Within r2SCAN, harmonic, HfZr<sub>3</sub>O (space group Pm-3m) is found to have a lowest optical phonon at Γ (negative if imaginary) by r2SCAN of 136 cm⁻¹, a highest phonon at Γ without the LO shift by r2SCAN of 451 cm⁻¹, a lowest phonon among the waves that double the cell (negative if imaginary) by r2SCAN of 62 cm⁻¹, a most imaginary phonon (negative, or 0 if there is none) by r2SCAN of 0 cm⁻¹, a top of the phonon spectrum by r2SCAN of 470 cm⁻¹ and a mean phonon frequency by r2SCAN of 203 cm⁻¹.

Zr<sub>2</sub>Au (space group C2/m) (element: Au) was studied in r2SCAN, harmonic, where its lowest optical phonon at Γ (negative if imaginary) by r2SCAN equals 56 cm⁻¹, its highest phonon at Γ without the LO shift by r2SCAN equals 214 cm⁻¹, its lowest phonon among the waves that double the cell (negative if imaginary) by r2SCAN equals 32 cm⁻¹, its most imaginary phonon (negative, or 0 if there is none) by r2SCAN equals 0 cm⁻¹, its top of the phonon spectrum by r2SCAN equals 219 cm⁻¹ and its mean phonon frequency by r2SCAN equals 128 cm⁻¹.

Ti<sub>4</sub>GaC<sub>2</sub> (space group Cmcm) was studied in r2SCAN, harmonic, where its lowest optical phonon at Γ (negative if imaginary) by r2SCAN equals 105 cm⁻¹, its highest phonon at Γ without the LO shift by r2SCAN equals 631 cm⁻¹, its lowest phonon among the waves that double the cell (negative if imaginary) by r2SCAN equals 64 cm⁻¹, its most imaginary phonon (negative, or 0 if there is none) by r2SCAN equals 0 cm⁻¹, its top of the phonon spectrum by r2SCAN equals 631 cm⁻¹ and its mean phonon frequency by r2SCAN equals 336 cm⁻¹.

CaCu4As2 (space group R-3m) (element: Ca) was studied in r2SCAN, harmonic, where its lowest optical phonon at Γ (negative if imaginary) by r2SCAN equals 68 cm⁻¹, its highest phonon at Γ without the LO shift by r2SCAN equals 210 cm⁻¹, its lowest phonon among the waves that double the cell (negative if imaginary) by r2SCAN equals -43 cm⁻¹, its most imaginary phonon (negative, or 0 if there is none) by r2SCAN equals -43 cm⁻¹ and its top of the phonon spectrum by r2SCAN equals 235 cm⁻¹.

Ag<sub>2</sub>ZnSiO<sub>4</sub> (space group Pc) (element: Ag) was studied in r2SCAN, harmonic, where its lowest optical phonon at Γ (negative if imaginary) by r2SCAN equals 40 cm⁻¹, its highest phonon at Γ without the LO shift by r2SCAN equals 930 cm⁻¹, its lowest phonon among the waves that double the cell (negative if imaginary) by r2SCAN equals 30 cm⁻¹, its most imaginary phonon (negative, or 0 if there is none) by r2SCAN equals 0 cm⁻¹, its top of the phonon spectrum by r2SCAN equals 956 cm⁻¹ and its mean phonon frequency by r2SCAN equals 345 cm⁻¹.

Within r2SCAN, harmonic, Hf<sub>2</sub>(CN<sub>2</sub>)N<sub>2</sub> (space group P-3m1) is found to have a lowest optical phonon at Γ (negative if imaginary) by r2SCAN of 116 cm⁻¹, a highest phonon at Γ without the LO shift by r2SCAN of 2112 cm⁻¹, a lowest phonon among the waves that double the cell (negative if imaginary) by r2SCAN of 17 cm⁻¹, a most imaginary phonon (negative, or 0 if there is none) by r2SCAN of 0 cm⁻¹, a top of the phonon spectrum by r2SCAN of 2238 cm⁻¹ and a mean phonon frequency by r2SCAN of 494 cm⁻¹.

NaSb (space group P21/c) was studied in r2SCAN, harmonic, where its lowest optical phonon at Γ (negative if imaginary) by r2SCAN equals 28 cm⁻¹, its highest phonon at Γ without the LO shift by r2SCAN equals 174 cm⁻¹, its lowest phonon among the waves that double the cell (negative if imaginary) by r2SCAN equals 21 cm⁻¹, its most imaginary phonon (negative, or 0 if there is none) by r2SCAN equals 0 cm⁻¹, its top of the phonon spectrum by r2SCAN equals 177 cm⁻¹ and its mean phonon frequency by r2SCAN equals 110 cm⁻¹.

Within r2SCAN, harmonic, PtAs (space group P-3m1) is found to have a lowest optical phonon at Γ (negative if imaginary) by r2SCAN of 93 cm⁻¹, a highest phonon at Γ without the LO shift by r2SCAN of 249 cm⁻¹, a lowest phonon among the waves that double the cell (negative if imaginary) by r2SCAN of 33 cm⁻¹, a most imaginary phonon (negative, or 0 if there is none) by r2SCAN of 0 cm⁻¹, a top of the phonon spectrum by r2SCAN of 249 cm⁻¹ and a mean phonon frequency by r2SCAN of 157 cm⁻¹.

Ni<sub>4</sub>Zn<sub>3</sub>Si (space group P4/mmm) was studied in r2SCAN, harmonic, where its lowest optical phonon at Γ (negative if imaginary) by r2SCAN equals 88 cm⁻¹, its highest phonon at Γ without the LO shift by r2SCAN equals 364 cm⁻¹, its lowest phonon among the waves that double the cell (negative if imaginary) by r2SCAN equals 46 cm⁻¹, its most imaginary phonon (negative, or 0 if there is none) by r2SCAN equals 0 cm⁻¹, its top of the phonon spectrum by r2SCAN equals 433 cm⁻¹ and its mean phonon frequency by r2SCAN equals 196 cm⁻¹.

MgHgTeSe (space group R3m) was studied in r2SCAN+rVV10, harmonic, where its lowest optical phonon at Γ (negative if imaginary) by r2SCAN equals 30 cm⁻¹, its highest phonon at Γ without the LO shift by r2SCAN equals 253 cm⁻¹, its lowest phonon among the waves that double the cell (negative if imaginary) by r2SCAN equals 11 cm⁻¹, its most imaginary phonon (negative, or 0 if there is none) by r2SCAN equals 0 cm⁻¹, its top of the phonon spectrum by r2SCAN equals 273 cm⁻¹ and its mean phonon frequency by r2SCAN equals 131 cm⁻¹.

Within r2SCAN, harmonic, Ag2HgGeSe4 (space group I-42m) is found to have a lowest optical phonon at Γ (negative if imaginary) by r2SCAN of 16 cm⁻¹, a highest phonon at Γ without the LO shift by r2SCAN of 265 cm⁻¹, a lowest phonon among the waves that double the cell (negative if imaginary) by r2SCAN of -8 cm⁻¹, a most imaginary phonon (negative, or 0 if there is none) by r2SCAN of -8 cm⁻¹ and a top of the phonon spectrum by r2SCAN of 272 cm⁻¹.

Within r2SCAN, harmonic, LiPd (space group P-6m2) is found to have a lowest optical phonon at Γ (negative if imaginary) by r2SCAN of 190 cm⁻¹, a highest phonon at Γ without the LO shift by r2SCAN of 397 cm⁻¹, a lowest phonon among the waves that double the cell (negative if imaginary) by r2SCAN of 49 cm⁻¹, a most imaginary phonon (negative, or 0 if there is none) by r2SCAN of 0 cm⁻¹, a top of the phonon spectrum by r2SCAN of 458 cm⁻¹ and a mean phonon frequency by r2SCAN of 231 cm⁻¹.

Within r2SCAN, harmonic, MgZrN2 (space group I41/amd) is found to have a lowest optical phonon at Γ (negative if imaginary) by r2SCAN of 175 cm⁻¹, a highest phonon at Γ without the LO shift by r2SCAN of 557 cm⁻¹, a lowest phonon among the waves that double the cell (negative if imaginary) by r2SCAN of 104 cm⁻¹, a most imaginary phonon (negative, or 0 if there is none) by r2SCAN of 0 cm⁻¹, a top of the phonon spectrum by r2SCAN of 731 cm⁻¹ and a mean phonon frequency by r2SCAN of 366 cm⁻¹.

Sc<sub>7</sub>Sn<sub>3</sub>N<sub>2</sub> (space group I4/mmm) was studied in r2SCAN, harmonic, where its lowest optical phonon at Γ (negative if imaginary) by r2SCAN equals 66 cm⁻¹, its highest phonon at Γ without the LO shift by r2SCAN equals 497 cm⁻¹, its lowest phonon among the waves that double the cell (negative if imaginary) by r2SCAN equals 27 cm⁻¹, its most imaginary phonon (negative, or 0 if there is none) by r2SCAN equals 0 cm⁻¹, its top of the phonon spectrum by r2SCAN equals 507 cm⁻¹ and its mean phonon frequency by r2SCAN equals 228 cm⁻¹.

Within r2SCAN+D4, harmonic, AsSeS (space group P21/c) is found to have a lowest optical phonon at Γ (negative if imaginary) by r2SCAN of 19 cm⁻¹, a highest phonon at Γ without the LO shift by r2SCAN of 374 cm⁻¹, a lowest phonon among the waves that double the cell (negative if imaginary) by r2SCAN of 13 cm⁻¹, a most imaginary phonon (negative, or 0 if there is none) by r2SCAN of 0 cm⁻¹, a top of the phonon spectrum by r2SCAN of 384 cm⁻¹ and a mean phonon frequency by r2SCAN of 173 cm⁻¹.

Within r2SCAN, harmonic, Ni<sub>5</sub>Zn<sub>2</sub>Sn (space group I4/mmm) is found to have a lowest optical phonon at Γ (negative if imaginary) by r2SCAN of 127 cm⁻¹, a highest phonon at Γ without the LO shift by r2SCAN of 262 cm⁻¹, a lowest phonon among the waves that double the cell (negative if imaginary) by r2SCAN of 70 cm⁻¹, a most imaginary phonon (negative, or 0 if there is none) by r2SCAN of 0 cm⁻¹, a top of the phonon spectrum by r2SCAN of 275 cm⁻¹ and a mean phonon frequency by r2SCAN of 176 cm⁻¹.

Sc3MoN4 (space group P2/c) was studied in harmonic phonons (r2SCAN, with PBEsol+U's Born charges), where its lowest optical phonon at Γ (negative if imaginary) by r2SCAN equals 47 cm⁻¹, its highest phonon at Γ without the LO shift by r2SCAN equals 640 cm⁻¹, its lowest phonon among the waves that double the cell (negative if imaginary) by r2SCAN equals -10 cm⁻¹, its most imaginary phonon (negative, or 0 if there is none) by r2SCAN equals -10 cm⁻¹ and its top of the phonon spectrum by r2SCAN equals 661 cm⁻¹.

LaGeSbO6 (space group P312) was studied in r2SCAN, harmonic, where its lowest optical phonon at Γ (negative if imaginary) by r2SCAN equals 120 cm⁻¹, its highest phonon at Γ without the LO shift by r2SCAN equals 704 cm⁻¹, its lowest phonon among the waves that double the cell (negative if imaginary) by r2SCAN equals 37 cm⁻¹, its most imaginary phonon (negative, or 0 if there is none) by r2SCAN equals 0 cm⁻¹, its top of the phonon spectrum by r2SCAN equals 722 cm⁻¹ and its mean phonon frequency by r2SCAN equals 379 cm⁻¹.

Within r2SCAN, harmonic, LaTiSbO<sub>6</sub> (space group P312) is found to have a lowest optical phonon at Γ (negative if imaginary) by r2SCAN of 109 cm⁻¹, a highest phonon at Γ without the LO shift by r2SCAN of 680 cm⁻¹, a lowest phonon among the waves that double the cell (negative if imaginary) by r2SCAN of 15 cm⁻¹, a most imaginary phonon (negative, or 0 if there is none) by r2SCAN of 0 cm⁻¹, a top of the phonon spectrum by r2SCAN of 714 cm⁻¹ and a mean phonon frequency by r2SCAN of 363 cm⁻¹.

Within r2SCAN, harmonic, LaNi2Al3 (space group Cmcm) (element: Ni) is found to have a lowest optical phonon at Γ (negative if imaginary) by r2SCAN of 94 cm⁻¹, a highest phonon at Γ without the LO shift by r2SCAN of 420 cm⁻¹, a lowest phonon among the waves that double the cell (negative if imaginary) by r2SCAN of 67 cm⁻¹, a most imaginary phonon (negative, or 0 if there is none) by r2SCAN of 0 cm⁻¹, a top of the phonon spectrum by r2SCAN of 420 cm⁻¹ and a mean phonon frequency by r2SCAN of 224 cm⁻¹.

Y<sub>6</sub>AlSi<sub>2</sub> (space group P-62m) was studied in r2SCAN, harmonic, where its lowest optical phonon at Γ (negative if imaginary) by r2SCAN equals 85 cm⁻¹, its highest phonon at Γ without the LO shift by r2SCAN equals 294 cm⁻¹, its lowest phonon among the waves that double the cell (negative if imaginary) by r2SCAN equals 61 cm⁻¹, its most imaginary phonon (negative, or 0 if there is none) by r2SCAN equals 0 cm⁻¹, its top of the phonon spectrum by r2SCAN equals 304 cm⁻¹ and its mean phonon frequency by r2SCAN equals 154 cm⁻¹.

Within r2SCAN+rVV10, harmonic, LiY<sub>3</sub>Te<sub>4</sub> (space group I4/mmm) is found to have a lowest optical phonon at Γ (negative if imaginary) by r2SCAN of 50 cm⁻¹, a highest phonon at Γ without the LO shift by r2SCAN of 203 cm⁻¹, a lowest phonon among the waves that double the cell (negative if imaginary) by r2SCAN of 40 cm⁻¹, a most imaginary phonon (negative, or 0 if there is none) by r2SCAN of 0 cm⁻¹, a top of the phonon spectrum by r2SCAN of 208 cm⁻¹ and a mean phonon frequency by r2SCAN of 119 cm⁻¹.

Within r2SCAN, harmonic, La<sub>4</sub>As<sub>3</sub>S (space group Cmmm) (element: S) is found to have a lowest optical phonon at Γ (negative if imaginary) by r2SCAN of 83 cm⁻¹, a highest phonon at Γ without the LO shift by r2SCAN of 210 cm⁻¹, a lowest phonon among the waves that double the cell (negative if imaginary) by r2SCAN of 54 cm⁻¹, a most imaginary phonon (negative, or 0 if there is none) by r2SCAN of 0 cm⁻¹, a top of the phonon spectrum by r2SCAN of 210 cm⁻¹ and a mean phonon frequency by r2SCAN of 132 cm⁻¹.

Within r2SCAN, harmonic, Ca<sub>5</sub>PN<sub>5</sub> (space group Pbcm) is found to have a lowest optical phonon at Γ (negative if imaginary) by r2SCAN of 48 cm⁻¹, a highest phonon at Γ without the LO shift by r2SCAN of 880 cm⁻¹, a lowest phonon among the waves that double the cell (negative if imaginary) by r2SCAN of -36 cm⁻¹, a most imaginary phonon (negative, or 0 if there is none) by r2SCAN of -36 cm⁻¹ and a top of the phonon spectrum by r2SCAN of 886 cm⁻¹.